Calculated properties

According to DFT-r2SCAN, alpha-barium fluorozirconate (at 300 kelvin) has a lattice thermal conductivity of 1.0 W/(m K), an isotopically pure lattice thermal conductivity of 1.0 W/(m K), a lattice thermal conductivity in 100 nm grains of 0.98 W/(m K), a lattice thermal diffusivity of 0.42 mm²/s, an isochoric heat capacity of 2.50 MJ/(m³ K) and a heat capacity weighted anharmonic linewidth percent of frequency of 5.2.
At the DFT-r2SCAN level, Cu2InAlS4 in I-42m (at 300 K) shows a lattice thermal conductivity of 6.7 W/(m K), an isotopically pure lattice thermal conductivity of 6.8 W/(m K), a lattice thermal conductivity in 100 nm grains of 2.6 W/(m K), a lattice thermal diffusivity of 3.6 mm²/s, an isochoric heat capacity of 1.88 MJ/(m³ K) and a heat capacity weighted anharmonic linewidth percent of frequency of 2.9.
At the r²SCAN+rVV10 level, the barium palladium sulfide Ba₆PdS₅ in C2/m (at 600 kelvin) shows a lattice thermal conductivity of 2.0 W/(m K), an isotopically pure lattice thermal conductivity of 2.0 W/(m K), a lattice thermal conductivity in 100 nm grains of 1.3 W/(m K), a lattice thermal diffusivity of 1.6 mm²/s, an isochoric heat capacity of 1.25 MJ/(m³ K) and a heat capacity weighted anharmonic linewidth percent of frequency of 4.9.
According to r²SCAN+rVV10, the barium magnesium bismuth fluoride BaMgBiF in P4/nmm (at 600 kelvin) has a lattice thermal conductivity of 1.8 W/(m K), an isotopically pure lattice thermal conductivity of 1.8 W/(m K), a lattice thermal conductivity in 100 nm grains of 1.4 W/(m K), a lattice thermal diffusivity of 1.1 mm²/s, an isochoric heat capacity of 1.55 MJ/(m³ K) and a heat capacity weighted anharmonic linewidth percent of frequency of 4.4.
At the DFT-r2SCAN level, TbBi₂O₄Cl in P4/mmm (at 300 kelvin) shows a lattice thermal conductivity (a) of 9.6 W/(m K), a lattice thermal conductivity (b) of 9.6 W/(m K) and a lattice thermal conductivity (c) of 1.2 W/(m K).
At the r²SCAN+rVV10 level, YBiOS₂ in P4/nmm (at 600 kelvin) shows a lattice thermal conductivity of 2.4 W/(m K), an isotopically pure lattice thermal conductivity of 2.4 W/(m K), a lattice thermal conductivity in 100 nm grains of 2.2 W/(m K), a lattice thermal diffusivity of 1.3 mm²/s, an isochoric heat capacity of 1.89 MJ/(m³ K) and a heat capacity weighted anharmonic linewidth percent of frequency of 6.3.
At the DFT-r2SCAN level, Ba₂(BO₃)Br in P3̄m1 (at 300 kelvin) shows a lattice thermal conductivity (a) of 2.2 W/(m K), a lattice thermal conductivity (b) of 2.2 W/(m K) and a lattice thermal conductivity (c) of 1.1 W/(m K).
According to r²SCAN+rVV10, the barium zinc antimonide Ba₂ZnSb₂ in Ibam (at 300 kelvin) has a lattice thermal conductivity (a) of 1.7 W/(m K), a lattice thermal conductivity (b) of 1.4 W/(m K) and a lattice thermal conductivity (c) of 2.0 W/(m K).
At the DFT-r2SCAN level, tetragonal niobium oxide phosphate (at 600 kelvin) shows a lattice thermal conductivity of 4.7 W/(m K), an isotopically pure lattice thermal conductivity of 4.7 W/(m K), a lattice thermal conductivity in 100 nm grains of 3.9 W/(m K), a lattice thermal diffusivity of 1.6 mm²/s, an isochoric heat capacity of 2.96 MJ/(m³ K) and a heat capacity weighted anharmonic linewidth percent of frequency of 3.1.
At the r²SCAN+rVV10 level, InSbS₄ in P2/m (at 300 kelvin) shows a lattice thermal conductivity of 7.9 W/(m K), an isotopically pure lattice thermal conductivity of 7.9 W/(m K), a lattice thermal conductivity in 100 nm grains of 4.7 W/(m K), a lattice thermal diffusivity of 4.8 mm²/s, an isochoric heat capacity of 1.64 MJ/(m³ K) and a heat capacity weighted anharmonic linewidth percent of frequency of 2.2.
According to r²SCAN+rVV10, the chromium vanadium sulfide CrV₂S₆ in P2/c (at 300 kelvin) has a lattice thermal conductivity (a) of 3.5 W/(m K), a lattice thermal conductivity (b) of 7.4 W/(m K) and a lattice thermal conductivity (c) of 3.9 W/(m K).
According to DFT-r2SCAN, calcium zirconium sulfide in Pnma (at 600 kelvin) has a lattice thermal conductivity (a) of 1.4 W/(m K), a lattice thermal conductivity (b) of 1.9 W/(m K) and a lattice thermal conductivity (c) of 0.97 W/(m K).
At the r²SCAN+U level, the manganese indium titanium oxide MnIn₂TiO₆ in R3 (at 300 kelvin) shows a lattice thermal conductivity (a) of 7.5 W/(m K), a lattice thermal conductivity (b) of 7.5 W/(m K) and a lattice thermal conductivity (c) of 7.2 W/(m K).
At the r²SCAN+rVV10 level, DyCl3 in Cmcm (at 600 K) shows a lattice thermal conductivity (a) of 2.5 W/(m K).
At the r²SCAN+U+rVV10 level, Sr₂CrO₃Br in P4/nmm (at 300 kelvin) shows a lattice thermal conductivity (a) of 5.9 W/(m K) and a lattice thermal conductivity (b) of 5.9 W/(m K).
According to DFT-r2SCAN, AgGaGeO₄ in I4̄ (at 300 kelvin) has a lattice thermal conductivity of 2.5 W/(m K), an isotopically pure lattice thermal conductivity of 2.5 W/(m K), a lattice thermal conductivity in 100 nm grains of 1.9 W/(m K), a lattice thermal diffusivity of 1.2 mm²/s, an isochoric heat capacity of 2.14 MJ/(m³ K) and a heat capacity weighted anharmonic linewidth percent of frequency of 3.3.